According to DFT-r2SCAN, YMgSnH (space group P-6m2, hexagonal) has an average volume per atom of 19.3 A^3/atom.
According to DFT-PBEsol, NaPtB (space group P-6m2, hexagonal) (wavelength: 633, thickness: 10) has a minimum plasma frequency over polarization directions of 3.34 eV, an intermediate principal plasma energy normalized to the largest of 1, a spectral width of the transparent region above the lowest plasmon frequency of 0.00 eV, a reflectance R at λ = 633 nm of 56 %, a plasmonic figure of merit −ε′/ε″ at 633 nm of 1.74 and a lightness L* of 62.